| formula | space group | case | theory | remark | result |
|---|---|---|---|---|---|
| CrMoO8Pb2 | I-4m2 | - | DFT-r2SCAN | doubtful | harmonic mean of the directional hole effective masses 0.598 m_0 |
| InGaN2 | Cm | +0.5% uniaxial strain along [010] | DFT-PBE | - | harmonic mean of the directional hole effective masses 0.142 m_0; energy relative to the unstrained structure 0.194 meV per atom; σ (uniaxial, tension positive) 0.982 GPa |
| HfSSe3Sn | P3m1 | biaxially strained by +1% in the (0001) plane | DFT (LDA) | - | harmonic mean of the directional hole effective masses 0.279 m_0 |
| MoS4W | - | freestanding sheet, biaxial in-plane strain ε = -1.5% | GFN1-xTB (tight binding) | - | harmonic mean of the directional hole effective masses 0.829 m_0; energy relative to the unstrained structure 5.352 meV per atom; avg. in-plane σ2D (tension > 0) -1.952 N/m |
| In2N5Sc3 | R-3m | +1% [0001] uniaxial strain | DFT-PBEsol | - | harmonic mean of the directional hole effective masses 0.401 m_0; energy relative to the unstrained structure 1.192 meV per atom; σ (uniaxial, tension positive) 3.470 GPa |
| HfO6Pb2Ti | P4mm | - | DFT-PBE | - | harmonic mean of the directional hole effective masses 0.553 m_0 |
| SeTeW | P6_3mc | - | TASK | - | harmonic mean of the directional hole effective masses 0.812 m_0 |
| Ge2Sb2Se5 | P-3m1 | - | r2SCAN+rVV10 | - | harmonic mean of the directional hole effective masses 0.191 m_0 |
| C4SiSn3 | P-43m | - | DFT-PBE | - | harmonic mean of the directional hole effective masses 0.509 m_0 |
| Ge2SSe | Pmn2_1 | biaxially strained by -0.8% in the (010) plane | DFT (LDA) | - | harmonic mean of the directional hole effective masses 0.272 m_0 |
| cubic HfO2 | Fm-3m | at 9 GPa | WC | - | harmonic mean of the directional hole effective masses 0.716 m_0 |
| HfO4Zr | Pmmn | biaxially strained by -1.5% in the (001) plane | DFT-r2SCAN | doubtful | harmonic mean of the directional hole effective masses 1.227 m_0 |
| Ba2F12GePb | C2/m | - | PW91 | - | harmonic mean of the directional hole effective masses 3.545 m_0 |
| defect chalcopyrite Ga2S4Zn | I-4 | biaxially strained by +1% in the (001) plane | DFT-PBE | - | harmonic mean of the directional hole effective masses 0.477 m_0; energy relative to the unstrained structure 0.851 meV per atom; direction-averaged in-plane stress σip (positive for tension) 0.631 GPa |
| O4SiSn | Cc | +2.4% [010] uniaxial strain | DFT-PBEsol | doubtful | harmonic mean of the directional hole effective masses 4.650 m_0 |
| TiSiO4 | P-3m1 | at 4 GPa | DFT (LDA) | - | harmonic mean of the directional hole effective masses 1.058 m_0 |
| S5Se3W4 | Pm | biaxially strained by +1% in the (001) plane | DFT-r2SCAN | - | harmonic mean of the directional hole effective masses 0.632 m_0 |
| CdCsF4Li | P4/mmm | with the lattice vectors of CsLiCoF4 | DFT-PBE | - | harmonic mean of the directional hole effective masses 1.316 m_0 |
| vacancy-ordered double perovskite Cs2TeCl6 | Fm-3m | -2.4% uniaxial strain along [110] | DFT (LDA) | doubtful | harmonic mean of the directional hole effective masses 2.365 m_0 |
| cubic F2Sr | - | biaxially strained by +1% in the (001) plane | DFT-PBE | - | harmonic mean of the directional hole effective masses 2.265 m_0; energy relative to the unstrained structure 1.288 meV per atom; direction-averaged in-plane stress σip (positive for tension) 1.257 GPa |
| Al2LaO6Sc | P2_1/c | - | DFT-PBE | - | harmonic mean of the directional hole effective masses 2.491 m_0; G_Hill 44.04 GPa; polycrystalline Young's modulus (Hill) 117.0 GPa |
| GdLiSe2 | R-3m | - | DFT-PBEsol | - | harmonic mean of the directional hole effective masses 0.493 m_0; largest local spin magnetic moment μ_spin 6.773 μ_B |
| AlCl3 | - | freestanding sheet, biaxial in-plane strain ε = -1% | GLLB-SC | doubtful | harmonic mean of the directional hole effective masses 1.921 m_0 |
| Mg2O3Zn | P-3m1 | +1.6% [1-100] uniaxial strain | DFT-r2SCAN | - | harmonic mean of the directional hole effective masses 1.147 m_0; energy relative to the unstrained structure 1.977 meV per atom; σ (uniaxial, tension positive) 4.326 GPa |
| demicheleite-(Br) (BiBrS) | - | biaxially strained by -2% in the (010) plane | r2SCAN+D4 | - | harmonic mean of the directional hole effective masses 0.969 m_0 |
| N2OZr2 | P1 | uniaxially strained by -4.5% along [001], zero transverse strain | DFT-PBEsol | doubtful | harmonic mean of the directional hole effective masses 0.868 m_0 |
| SnWO5 | I4mm | - | DFT-PBEsol | doubtful | harmonic mean of the directional hole effective masses 1.514 m_0 |
| GeN8Si2Sn3 | Pm | +1.5% (100) biaxial strain, out-of-plane dimension fixed | DFT-PBE | doubtful | harmonic mean of the directional hole effective masses 2.110 m_0 |
| La4LiGaO8 | C2/m | - | DFT-PBE | doubtful | harmonic mean of the directional hole effective masses 0.998 m_0 |
| CaGeMg | F-43m | - | DFT-r2SCAN | - | harmonic mean of the directional hole effective masses 0.964 m_0; G_Hill 31.62 GPa; polycrystalline Young's modulus (Hill) 76.93 GPa; c11 103.6 GPa; c12 16.08 GPa |
| Ca4P2O | I4/mmm | - | rev-vdW-DF2 | - | harmonic mean of the directional hole effective masses 0.508 m_0 |
| Hg2Pb2S3Se | R3m | - | DFT-PBE | - | harmonic mean of the directional hole effective masses 0.682 m_0 |